molybdenum diphosphide in Cmc2_1, +4.5% shear strain between [001] and [010]
functional: r2SCAN meta-GGA
density of states within about 0.2 eV of the Fermi level: 0.163 states/eV per atom
Drude plasma energy (mean over directions): 2.143 eV
resistivity times mean free path, ρλ (mean over directions): 45.81 10⁻¹⁶ Ω m²
energy relative to the unstrained cell: 14.56 meV/atom
shear stress: 6.997 GPa